Q: What does HSE06 hybrid DFT give for Hf5CoPrBa5O18 (space group R3) (remark: 4f levels left out)?
A: The calculated Eg is 4.59 eV.